Computed values

WC run on Ca2MgNi2 [Immm], (100) surface, 8.3 Å film finished: density of states within about 0.2 eV of the Fermi level = 0.587 states/eV per atom